| Formula | Space group | Method | Computed electronic band gap [eV] | expt. |
|---|---|---|---|---|
| rhombohedral Hg3GaF6 | R-3m | HSE06 | 2.57 | - |
| tetragonal TaPO5 | P-4m2 | HSE06 | 3.58 | - |
| trigonal GaTe | P-3m1 | DD-r2SCANH with spin-orbit coupling | 1.05 | GaTe (C2/m): band gap 1.66 eV (298 K) |
| trigonal In2Al2Si11C11O6 | P3m1 | r2SCAN+rVV10 | 1.99 | - |
| cubic MnAl4 | Im-3m | r2SCAN | 0.00 | - |
| cubic Gd2Ru2O7 | Fd-3m | HSE06 | 1.56 | - |
| monoclinic Na3BO3 | P21/c | GW (G0W0 from r2SCAN) | 6.63 | - |
| orthorhombic Rb2CdZnH2Te2 | Pna21 | an optimally tuned hybrid with spin-orbit coupling | 3.27 | - |
| monoclinic Ag2ZnSiSe4 | Pc | HSE06 | 2.12 | - |
| orthorhombic CdSiAs2 | Pca21 | r2SCAN | 1.19 | CdSiAs2 (chalcopyrite, I-42d): band gap 1.55 eV (298 K, direct) |
| SiSe | P21/c | HSE06 | 1.03 | - |
| hexagonal Y2Zr7N10 | P63/mmc | r2SCAN | 0.00 | - |